Computed values

Within r²SCAN, GaBP2 (space group P-4m2, No. 115) (Pmm2 chemical order, 33% hetero-pairs) is found to have a total energy with respect to the P-4m2-ordered phase of 0.000 meV atom⁻¹. ordered Cd0.5Zn0.5S (space group Ima2, No. 46) was studied in r²SCAN, where its total energy with respect to the P-4m2-ordered phase equals 9.068 meV atom⁻¹.